Crystal, Space group, Functional, Remark, E_form [eV atom⁻¹]
PbTi2SnS6, P4/mmm, DFT (PBEsol), -, -0.8
KLaTi2O6, Amm2, MACE-MPA-0 (machine-learned potential), -, -3.2
AuCu2SbO4, P2/m, RPBE, -, -0.3
Ga4Sb3As, P3m1, DFT (PBE), -, -0.2
ReSSe, P-3m1, PBE+rVV10L, -, -0.2
Fe2Co3Mn3, R-3m, PW91, doubtful: it includes the strain energy of another functional's geometry, 0.1
NbMoS3Se, P3m1, PBE+D3(BJ), -, -1.0
La2PbHfO6, P4/mmm, MACE-MPA-0 (machine-learned potential), -, -2.6